| Formula | Method | Remark | Insulator density [g/cm³] | Insulator's optical permittivity |
|---|---|---|---|---|
| amorphous Si0.9Ta0.1O1.25N0.53 on 4H-SiC | r2SCAN | a learned potential made the glass | 3.017 | 2.772 |
| GaN covered by a-Hf0.8Al0.2O1.16N0.5 | r2SCAN | a learned potential made the glass | 8.576 | 4.804 |
| GaN covered by a-B0.8Hf0.2O1.37N0.15 | r2SCAN | a learned potential made the glass | 3.399 | 2.592 |
| 4H-SiC covered by a-Zr0.7Si0.3O1.71N0.19 | r2SCAN | a learned potential made the glass | 4.301 | 3.840 |